Calculated properties

Calculations on an interstitial Au atom (Au_i) in o-hafnia (Pca2_1) with r2SCAN (remark: the spin is unsure; a lower state may be missing) yield a unpaired electrons (charge +4) of 1, a unpaired electrons (charge +3) of 0.0, a unpaired electrons (charge +1) of 0.0, a unpaired electrons (charge -1) of 0.0 and a local moment on the Au atom (charge +4, in its PAW sphere) of 0.27 μB.

Calculations on a Na dopant on a Ge site (Na_Ge) in zinc-blende GeSi (F-43m) with r2SCAN yield a unpaired electrons (charge -1) of 0.0, a unpaired electrons (charge -2) of 1 and a local moment on the Na atom (charge -2, in its PAW sphere) of 0.01 μB.

With r2SCAN, we obtain for an Y dopant on a Zr site (Y_Zr) in HZO (Cmmm) a unpaired electrons (charge 0) of 1 and a unpaired electrons (charge -1) of 0.0.

With r2SCAN, we obtain for Cr on Ti's site in rutile TiO2 (P42/mnm) a unpaired electrons (charge +2) of 0.0, a unpaired electrons (charge +1) of 1, a unpaired electrons (charge 0) of 2, a unpaired electrons (charge -1) of 3, a local moment on the Cr atom (charge +1, in its PAW sphere) of 1.09 μB and a local moment on the Cr atom (charge 0, in its PAW sphere) of 1.86 μB.

Calculations on a Ta dopant on a Ga site (Ta_Ga) in GaAl7N8 (Cm) (alloy with an ordered atomic arrangement) with r2SCAN (remark: the spin is unsure) yield a unpaired electrons (charge +2) of 0.0, a unpaired electrons (charge +1) of 1, a unpaired electrons (charge 0) of 2, a unpaired electrons (charge -1) of 3, a local moment on the Ta atom (charge +1, in its PAW sphere) of 0.63 μB and a local moment on the Ta atom (charge 0, in its PAW sphere) of 1.18 μB.

Calculations on Co on Mo's site in 3R-MoS2 (R3m) with r²SCAN+rVV10 yield a unpaired electrons (charge -2) of 5 and a local moment on the Co atom (charge -2, in its PAW sphere) of 2.46 μB.

With r2SCAN, we obtain for Sn on Al's site in zinc-blende AlP (F-43m) a unpaired electrons (charge +1) of 0.0 and a unpaired electrons (charge 0) of 1.

With r2SCAN, we obtain for a Cu dopant on an Al site (Cu_Al) in alpha-aluminum oxide (remark: the spin is unsure) a unpaired electrons (charge +2) of 0.0, a unpaired electrons (charge +1) of 1, a unpaired electrons (charge 0) of 2, a unpaired electrons (charge -1) of 1, a unpaired electrons (charge -2) of 0.0 and a local moment on the Cu atom (charge +1, in its PAW sphere) of 0.50 μB.

With r2SCAN, we obtain for an interstitial B atom (B_i) in YAG (YAG) (remark: the spin is unsure; a lower state may be missing) a unpaired electrons (charge +3) of 0.0, a unpaired electrons (charge +1) of 0.0, a unpaired electrons (charge 0) of 1 and a local moment on the B atom (charge 0, in its PAW sphere) of 0.25 μB.

With r2SCAN, we obtain for an O dopant on a F site (O_F) in rutile magnesium fluoride (remark: the spin is unsure) a unpaired electrons (charge +1) of 2, a unpaired electrons (charge 0) of 1, a unpaired electrons (charge -1) of 0.0, a local moment on the O atom (charge +1, in its PAW sphere) of 1.41 μB and a local moment on the O atom (charge 0, in its PAW sphere) of 0.74 μB.

With r2SCAN, we obtain for an interstitial N atom (N_i) in calcium fluoride (Fm-3m) (remark: the spin is unsure; a lower state may be missing; the guest may have taken a host atom's site) a unpaired electrons (charge -3) of 0.0.

With r2SCAN, we obtain for interstitial P in BN (F-43m) (remark: the spin is unsure; a lower state may be missing) a unpaired electrons (charge 0) of 1.

Calculations on an interstitial W atom (W_i) in tetragonal PTO with r2SCAN (remark: the spin is unsure; a lower state may be missing; the guest may have taken a host atom's site) yield a unpaired electrons (charge +6) of 0.0, a unpaired electrons (charge +5) of 1 and a unpaired electrons (charge +3) of 1.

With r2SCAN, we obtain for a Ba dopant on a Zr site (Ba_Zr) in zirconium dioxide (Pca2_1) a unpaired electrons (charge +4) of 0.0, a unpaired electrons (charge +2) of 0.0, a unpaired electrons (charge +1) of 1, a unpaired electrons (charge 0) of 0.0, a unpaired electrons (charge -1) of 1 and a unpaired electrons (charge -2) of 0.0.

With r2SCAN, we obtain for Zr on Cd's site in zinc-blende CdS (F-43m) (remark: the spin is unsure) a unpaired electrons (charge +2) of 0.0 and a unpaired electrons (charge +1) of 1.

With r²SCAN+rVV10, we obtain for a Nb dopant on an In site (Nb_In) in zinc-blende indium arsenide (remark: the spin is unsure) a unpaired electrons (charge +2) of 0.0, a unpaired electrons (charge +1) of 1, a unpaired electrons (charge 0) of 2, a local moment on the Nb atom (charge +1, in its PAW sphere) of 0.73 μB and a local moment on the Nb atom (charge 0, in its PAW sphere) of 1.31 μB.